{"compound": "rhombohedral IrPtTe3", "space_group": "#166", "method": "r2SCAN+rVV10", "mean net atomic charge of Pt from Bader analysis [e]": -0.38, "mean net atomic charge of Ir from Bader analysis [e]": -0.42, "mean net atomic charge of Te from Bader analysis [e]": 0.27}